Computed values

F-terminated diamond (111) under +2% strain by PBEsol -> grafting energy 1.22 eV per site
slab of Si(111) (surface site fractions ⅔ As and ⅓ H, lattice strain +1.4%) by our DFT code (LDA) -> grafting energy -0.210 eV per site, ionisation energy 5.10 eV, electron affinity (E_vac − EC) 4.72 eV
Si(111) terminated with 1/3 ML each of CN, F and I at −1% strain by VASP (PBE) -> grafting energy -0.490 eV per site, ionisation energy 6.49 eV, electron affinity (E_vac − EC) 6.00 eV